First-principles data

Within DFT-HSE06, Sn₄Co (space group No. 125) is found to have a calculated band gap of 0.00 eV. A (110) slab of Sn₃CdTe₄ (space group No. 123) (film thickness 12.4 Å) was studied in DFT-PBEsol, where its WF equals 4.27 eV. A neutral Nb-on-Zr antisite (site 1 of 3) in Al₂NbZr₃C₂ (space group No. 156) (32-atom supercell) was studied in r²SCAN+SOC, where its average DOS within approximately ±0.4 eV of the Fermi level equals 0.363 states/eV per atom. Within DFT-r2SCAN, the (110) surface of Fe5Co2Pt2Ni (space group P4mm) (3.8 Å film) is found to have a WF of 4.80 eV. Sc2Sb2Se3Te3 (space group Cm) was studied in rVV10, where its me* equals 0.39 m0. BiScS₃ (space group No. 11) was studied in DFT-r2SCAN, where its directional harmonic mean hole mass ⟨1/mh*⟩⁻¹ equals 0.675 m0. Within DFT-PBEsol, a (100) slab of MgRb₂ClBr₃ (space group No. 71) (film thickness 12.5 Å) is found to have an electron affinity (EA) of 2.14 eV. Within DFT (LDA), P substituting for N (site 5 of 7) in Hf3Zr3TiN7 (space group I4mm) (14.3% P) is found to have an average DOS within approximately ±0.4 eV of the Fermi level of 0.360 states/eV per atom. Within HSEsol, TlGdSe₂ (space group No. 166) is found to have a magnetic moment of 1.75 Bohr magnetons per atom. Within DFT-r2SCAN, a (101) slab of CuScOS (space group No. 129) (film thickness 6.6 Å) is found to have a calculated smallest valence-to-conduction band gap at the same k-point of 1.903 eV. Within DFT-HSE06, SnAg₄La₅ (space group No. 123) (remark: doubtful: it includes the strain energy of another functional's geometry) is found to have a formation energy per atom of -0.38 eV/atom. A neutral Te monovacancy (next to 2 Hf and 1 Zr) in ZrHfSe₃Te (space group No. 6) (24-atom supercell, referenced to the pure elements) was studied in SCAN+rVV10 (remark: doubtful: it includes the strain energy of another functional's geometry), where its formation energy E_f equals 2.93 eV. Al₄Sc₁₂PO₂₃ (space group No. 1) was studied in mTASK, where its highest spin moment of any atom equals 0.359 μB. Within DFT-HSE06, a neutral Cu vacancy in Ba3Mg2Cu2Sb4 (space group P-3m1) (44-atom cell, from the pure elements) (remark: doubtful: it includes the strain energy of another functional's geometry) is found to have a formation energy E_f of 0.81 eV. Within DFT-HSE06, a (101̄0) slab of SnRh₂Ba (space group No. 194) (film thickness 3.9 Å) is found to have an average DOS within approximately ±0.2 eV of the Fermi level of 0.565 states/eV per atom. A (001) slab of MgLiCl₂Br (space group No. 11) (film thickness 9.0 Å) was studied in AM05, where its valence band maximum below the vacuum level equals 7.61 eV.